tetragonal ordered Mg0.5Hg0.25Cd0.25S (I-42m, no. 121)
functional: r2SCAN meta-GGA
remark: signs depend on the cell's orientation
piezoelectric strain constant d14: -13.0 pC/N
piezoelectric strain constant d36: -13.3 pC/N

hexagonal O12 Se2 Tl1 V3 (P63, no. 173)
functional: r2SCAN meta-GGA
remark: signs depend on the cell's orientation
piezoelectric strain constant d14: 4.9 pC/N
piezoelectric strain constant d15: -3.0 pC/N
piezoelectric strain constant d31: -0.6 pC/N
piezoelectric strain constant d33: -6.7 pC/N

InP4N7 (Pmn21)
functional: r2SCAN meta-GGA
remark: signs depend on the cell's orientation
piezoelectric strain constant d15: -1.2 pC/N
piezoelectric strain constant d24: -0.6 pC/N
piezoelectric strain constant d31: -2.2 pC/N
piezoelectric strain constant d32: -1.6 pC/N
piezoelectric strain constant d33: 0.3 pC/N

orthorhombic sodium ozonide (NaO3) (Imm2, no. 44)
functional: r²SCAN and HSE06
remark: signs depend on the cell's orientation
piezoelectric strain constant d15: 22.5 pC/N
piezoelectric strain constant d24: -10.3 pC/N
piezoelectric strain constant d31: 12.5 pC/N
piezoelectric strain constant d32: 3.8 pC/N
piezoelectric strain constant d33: -20.5 pC/N

rhombohedral Ru3 Sn2 Ta2 (R3m, no. 160)
functional: r2SCAN meta-GGA
remark: signs depend on the cell's orientation
piezoelectric strain constant d15: 4.1 pC/N
piezoelectric strain constant d22: 5.4 pC/N
piezoelectric strain constant d31: 1.2 pC/N
piezoelectric strain constant d33: -2.6 pC/N

rhombohedral O6 Sc2 Ti1 V1 (R3, no. 146)
functional: r²SCAN+U and HSE06
remark: signs depend on the cell's orientation
piezoelectric strain constant d11: -0.1 pC/N
piezoelectric strain constant d14: 2.3 pC/N
piezoelectric strain constant d15: 1.0 pC/N
piezoelectric strain constant d22: 0.3 pC/N
piezoelectric strain constant d31: -0.6 pC/N
piezoelectric strain constant d33: 4.8 pC/N

orthorhombic Au2 O10 Se3 (Cmc21, no. 36)
functional: r²SCAN+rVV10 and r²SCAN
remark: signs depend on the cell's orientation
piezoelectric strain constant d15: 11.9 pC/N
piezoelectric strain constant d24: 37.3 pC/N
piezoelectric strain constant d31: -1.1 pC/N
piezoelectric strain constant d32: -0.4 pC/N
piezoelectric strain constant d33: 8.6 pC/N

tetragonal Ag1 In1 Se4 Sn1 (I-4, no. 82)
functional: r²SCAN+rVV10 and r²SCAN
remark: signs depend on the cell's orientation
piezoelectric strain constant d14: 8.9 pC/N
piezoelectric strain constant d15: 2.2 pC/N
piezoelectric strain constant d31: 2.0 pC/N
piezoelectric strain constant d36: 9.6 pC/N

orthorhombic Sr(OH)2·H2O (Pmc21, no. 26)
functional: r²SCAN+rVV10 and r²SCAN
remark: signs depend on the cell's orientation
piezoelectric strain constant d15: -2.7 pC/N
piezoelectric strain constant d24: -16.0 pC/N
piezoelectric strain constant d31: -0.2 pC/N
piezoelectric strain constant d32: -3.7 pC/N
piezoelectric strain constant d33: 4.9 pC/N

triclinic Al1 In1 Se2 Te2 Zn1 (P1, no. 1)
functional: r²SCAN+rVV10 and r²SCAN
remark: signs depend on the cell's orientation
piezoelectric strain constant d11: 1.8 pC/N
piezoelectric strain constant d12: -0.5 pC/N
piezoelectric strain constant d13: -1.1 pC/N
piezoelectric strain constant d14: -4.2 pC/N
piezoelectric strain constant d15: 0.6 pC/N
piezoelectric strain constant d16: 0.2 pC/N

rhombohedral Ru3 Sb2 Ti2 (R3m, no. 160)
functional: r2SCAN meta-GGA
remark: signs depend on the cell's orientation
piezoelectric strain constant d15: 7.3 pC/N
piezoelectric strain constant d22: 5.3 pC/N
piezoelectric strain constant d31: 1.4 pC/N
piezoelectric strain constant d33: -3.6 pC/N

triclinic Bi7 O18 Ta3 (P1, no. 1)
functional: r2SCAN meta-GGA
remark: signs depend on the cell's orientation
piezoelectric strain constant d21: 5.1 pC/N
piezoelectric strain constant d22: -2.6 pC/N
piezoelectric strain constant d23: -1.4 pC/N
piezoelectric strain constant d24: 7.3 pC/N
piezoelectric strain constant d25: -8.9 pC/N
piezoelectric strain constant d26: -1.8 pC/N

rhombohedral Ge2 Nb2 Ru3 (R3m, no. 160)
functional: r2SCAN meta-GGA
remark: signs depend on the cell's orientation
piezoelectric strain constant d15: -1.9 pC/N
piezoelectric strain constant d22: 2.5 pC/N
piezoelectric strain constant d31: -0.4 pC/N
piezoelectric strain constant d33: 1.5 pC/N

BaNiC2 (Amm2)
functional: r2SCAN meta-GGA
remark: signs depend on the cell's orientation
piezoelectric strain constant d15: -0.7 pC/N
piezoelectric strain constant d24: -0.6 pC/N
piezoelectric strain constant d31: 2.7 pC/N
piezoelectric strain constant d32: 3.7 pC/N
piezoelectric strain constant d33: -3.6 pC/N

cubic yttrium oxyfluoride (F-43m, no. 216)
functional: r2SCAN meta-GGA
remark: signs depend on the cell's orientation
piezoelectric strain constant d14: -14.7 pC/N

triclinic Ga2 S2 Te2 Zn1 (P1, no. 1)
functional: r²SCAN+rVV10 and r²SCAN
remark: signs depend on the cell's orientation
piezoelectric strain constant d21: -0.5 pC/N
piezoelectric strain constant d22: 0.6 pC/N
piezoelectric strain constant d23: 0.0 pC/N
piezoelectric strain constant d24: -0.7 pC/N
piezoelectric strain constant d25: -1.9 pC/N
piezoelectric strain constant d26: 1.1 pC/N

monoclinic Cr4 F11 O1 (P2, no. 3)
functional: r²SCAN+U and HSE06
remark: signs depend on the cell's orientation
piezoelectric strain constant d34: 0.7 pC/N
piezoelectric strain constant d36: 0.0 pC/N

monoclinic Co1 O12 Ti1 V4 (C2, no. 5)
functional: r²SCAN+U and HSE06
remark: signs depend on the cell's orientation
piezoelectric strain constant d14: -3.2 pC/N
piezoelectric strain constant d16: -9.7 pC/N
piezoelectric strain constant d21: -12.8 pC/N
piezoelectric strain constant d22: 4.7 pC/N
piezoelectric strain constant d23: 8.0 pC/N
piezoelectric strain constant d25: 13.5 pC/N

KNiIO6 (P312)
functional: r2SCAN meta-GGA
remark: signs depend on the cell's orientation
piezoelectric strain constant d14: -4.0 pC/N
piezoelectric strain constant d22: -2.3 pC/N

triclinic Ga2 Se3 Te1 Zn1 (P1, no. 1)
functional: r²SCAN+rVV10 and r²SCAN
remark: signs depend on the cell's orientation
piezoelectric strain constant d21: 0.1 pC/N
piezoelectric strain constant d22: 0.5 pC/N
piezoelectric strain constant d23: -0.4 pC/N
piezoelectric strain constant d24: 0.1 pC/N
piezoelectric strain constant d25: -1.6 pC/N
piezoelectric strain constant d26: 0.3 pC/N

orthorhombic ordered Sr0.5Ca1.5Si (Pmc21, no. 26)
functional: r2SCAN meta-GGA
remark: signs depend on the cell's orientation
piezoelectric strain constant d15: 9.6 pC/N
piezoelectric strain constant d24: -6.0 pC/N
piezoelectric strain constant d31: 2.1 pC/N
piezoelectric strain constant d32: -6.6 pC/N
piezoelectric strain constant d33: 6.0 pC/N

HgCd2S3 (Cc)
functional: r²SCAN+rVV10 and r²SCAN
remark: signs depend on the cell's orientation
piezoelectric strain constant d11: 7.8 pC/N
piezoelectric strain constant d12: -8.2 pC/N
piezoelectric strain constant d13: 0.4 pC/N
piezoelectric strain constant d15: 10.9 pC/N
piezoelectric strain constant d24: 11.9 pC/N
piezoelectric strain constant d26: -15.0 pC/N

Bi3(Se2O5)(SeO3)3F (P21)
functional: r2SCAN meta-GGA
remark: signs depend on the cell's orientation
piezoelectric strain constant d34: -4.2 pC/N
piezoelectric strain constant d36: 1.9 pC/N

Gd3FeAlS7 (P63)
functional: r²SCAN and HSE06
remark: signs depend on the cell's orientation
piezoelectric strain constant d14: -0.5 pC/N
piezoelectric strain constant d15: 3.0 pC/N
piezoelectric strain constant d31: 4.5 pC/N
piezoelectric strain constant d33: -14.4 pC/N

rhombohedral Bi1 Ca2 O6 Sb1 (R3, no. 146)
functional: r2SCAN meta-GGA
remark: signs depend on the cell's orientation
piezoelectric strain constant d11: 2.0 pC/N
piezoelectric strain constant d14: 4.2 pC/N
piezoelectric strain constant d15: 14.3 pC/N
piezoelectric strain constant d22: 1.3 pC/N
piezoelectric strain constant d31: -5.8 pC/N
piezoelectric strain constant d33: 25.2 pC/N

tetragonal Be1 Mg1 Te2 (P-4m2, no. 115)
functional: r²SCAN+rVV10 and r²SCAN
remark: signs depend on the cell's orientation
piezoelectric strain constant d15: -2.9 pC/N
piezoelectric strain constant d31: 0.8 pC/N

monoclinic Ga1 In1 Se2 Te2 Zn1 (C2, no. 5)
functional: r²SCAN+rVV10 and r²SCAN
remark: signs depend on the cell's orientation
piezoelectric strain constant d34: 2.2 pC/N
piezoelectric strain constant d36: -2.4 pC/N

tetragonal Ag2 Mg1 S4 Si1 (I-4, no. 82)
functional: r2SCAN meta-GGA
remark: signs depend on the cell's orientation
piezoelectric strain constant d14: 20.2 pC/N
piezoelectric strain constant d15: -4.1 pC/N
piezoelectric strain constant d31: -2.9 pC/N
piezoelectric strain constant d36: 7.6 pC/N

Sb2Se2S (R3m)
functional: r²SCAN+rVV10 and r²SCAN
remark: signs depend on the cell's orientation
piezoelectric strain constant d15: -45.6 pC/N
piezoelectric strain constant d22: 33.9 pC/N
piezoelectric strain constant d31: 0.5 pC/N
piezoelectric strain constant d33: -8.8 pC/N

hexagonal cesium tetrafluoroaluminate (CsAlF4) (P-62m, no. 189)
functional: r2SCAN meta-GGA
remark: signs depend on the cell's orientation
piezoelectric strain constant d11: 1.5 pC/N

monoclinic Bi1 Ga1 Te1 (Cm, no. 8)
functional: r²SCAN+rVV10 and r²SCAN
remark: signs depend on the cell's orientation
piezoelectric strain constant d31: 0.1 pC/N
piezoelectric strain constant d32: 1.0 pC/N
piezoelectric strain constant d33: 4.4 pC/N
piezoelectric strain constant d35: 14.5 pC/N

monoclinic Ge2 La1 O7 Sc1 (C2, no. 5)
functional: r2SCAN meta-GGA
remark: signs depend on the cell's orientation
piezoelectric strain constant d34: -22.3 pC/N
piezoelectric strain constant d36: 17.9 pC/N